Computed values

TiVMo2O6 (R3), (0001) plane strained biaxially by +3.6% by PBEsol (remark: doubtful: it relaxed to a cell whose proportions differ from the given one's by over 8%) -> density of states N(E) averaged over approximately EF ± 0.2 eV 0.485 states/eV per atom, spin polarization P close to the Fermi level -44.33 %, highest spin magnetic moment among all atomic sites 1.183 μ_B, strain-induced change in total energy 16.88 meV atom⁻¹, average in-plane stress (tensile positive) 6.942 GPa
Y2RuMg (P4/mmm) by HSE06 -> c13 39.81 GPa, c33 56.56 GPa, c44 39.87 GPa, ν_VRH 0.262, isotropic aggregate VP 4.400 km s⁻¹, S-wave velocity of the polycrystalline material 2.499 km s⁻¹
Mg5SSe4 (I4/mmm) by BLYP -> calculated lowest direct bandgap 2.107 eV
GaAl5 (P-6m2) by BLYP (remark: doubtful: it includes the strain energy of another functional's geometry) -> ΔEf 0.1 eV atom⁻¹
AlGa3C2O2 (Fmm2) by PBEsol -> S-wave velocity of the polycrystalline material 4.094 km s⁻¹, Debye temperature (elastic) 593.6 K
Sc4PdNi2Cu (R-3m), -0.5% biaxial strain in the (10-10) plane by MACE-MPA-0 (machine-learned potential) -> strain-induced change in total energy 0.414 meV atom⁻¹, average in-plane stress (tensile positive) -0.790 GPa
LaSe2 (C2/m) by HSE06 -> atomic volume 30 Å³/atom
RbSrCaO6I (R3) by PBEsol0 -> atomic volume 16 Å³/atom
Au6Pd (P4/mmm) by LDA -> atomic volume 18 Å³/atom
Mg6ZnO7 (I4/mmm) by LDA -> directional harmonic mean hole mass ⟨1/mh*⟩⁻¹ 0.821 m_e
AlGaAsSb (Cc) by PBEsol -> directional harmonic mean hole mass ⟨1/mh*⟩⁻¹ 0.130 m_e, G_Hill 34.96 GPa, E_VRH 88.03 GPa, Γ-point frequency of the computational cell's topmost phonon branch 342.1 cm⁻¹, Al2AsSb–Ga2AsSb mixing energy (I-42d endmembers as reference) 3.955 meV atom⁻¹, ν_VRH 0.259
Ag2HgSnSe2Te2 (Fmm2) by PBEsol -> compression modulus 48 GPa
Cu2HgSnTe4 (I-42m) by r2SCAN (remark: without LO-TO splitting) -> highest Γ-point phonon frequency 186 cm⁻¹
B4N3P (Cm), (001) plane strained biaxially by -0.5% by vdW-DF2 -> strain-induced change in total energy 0.834 meV atom⁻¹, average in-plane stress (tensile positive) -3.255 GPa
Pb4SnTe5 (R-3m) by PBEsol -> ΔEf -0.4 eV atom⁻¹
YInSc2Al2N6 (Cm) by HSE06 -> calculated band-gap energy 2.2 eV
Pb2ZnSnSe4 (R-3m) by r2SCAN -> atomic volume 26 Å³/atom
KHBr2 (R-3m), uniaxial strain ∥ [1-100]: -3.6% by HSE06 (remark: doubtful: the cell may not be fully relaxed; without LO-TO splitting) -> highest Γ-point phonon frequency 700 cm⁻¹
InAlGe2 (P4/mmm), cell parameters taken from InAlSn2 by PET-MAD-S 1.6 (machine-learned potential) (remark: without LO-TO splitting) -> highest Γ-point phonon frequency 194 cm⁻¹
NaGe2H3O5 (P1) by PBEsol -> lowest Γ-point phonon frequency excluding acoustic modes (imaginary reported as negative) 39.09 cm⁻¹, average high-frequency dielectric constant 2.910, static refractive index n(0) averaged over directions 1.706
Sr3PdAs4 (Immm), (001) plane strained biaxially by -1.2% by HSE12s -> atomic volume 27 Å³/atom
Sn2Pb2STe2Se (Pm) by r²SCAN+rVV10 (remark: without LO-TO splitting) -> highest Γ-point phonon frequency 265 cm⁻¹
NaAu2Cl3 (I4/mmm) by HSE06 (remark: doubtful: it relaxed to a cell whose proportions differ from the given one's by over 8%; without LO-TO splitting) -> highest Γ-point phonon frequency 340 cm⁻¹
NiCuSn (I4/mmm) by LDA (VWN) -> density of states N(E) averaged over approximately EF ± 0.2 eV 0.415 states/eV per atom
BAl2P2As (P3m1) by PET-MAD-S 1.6+D3(BJ) (machine-learned potential) -> atomic volume 18 Å³/atom
Ba4AgAu3As2P2 (Imm2) by PET-OMat-S (machine-learned potential) -> ΔEf -0.9 eV atom⁻¹
CsRb2WO3F3 (R3) by mBEEF -> electron effective mass m* 3.30 m_e
6H-carborundum, +2.4% biaxial strain parallel to (0001), zero out-of-plane strain by PBEsol -> strain-induced change in total energy 21.28 meV atom⁻¹, average in-plane stress (tensile positive) 13.10 GPa
Cu2Tl2Se3S (C2), at 4 gigapascals by r2SCAN -> lowest Γ-point phonon frequency excluding acoustic modes (imaginary reported as negative) 41.63 cm⁻¹
disilicon hexabromide (SiBr3) (R-3), at 3 gigapascals by GW (G0W0@HSE06) -> calculated band-gap energy 6.5 eV
Fe6BSi2 (P-62m) by MACE-MPA-0 (machine-learned potential) -> atomic volume 10 Å³/atom
SnGe2Te3 (Cm) by r2SCAN -> calculated band-gap energy 0.6 eV